First-principles data

When the gas-phase oxidative addition NiCl2 + CH3OH → NiH(CH3O)Cl2 is calculated with ωB97X-D3(BJ) (remark: a species has a lower, rearranged form; a species is a high-lying triplet, not what would really form), the Hirshfeld charge on the Ni in the product is 0.23 e.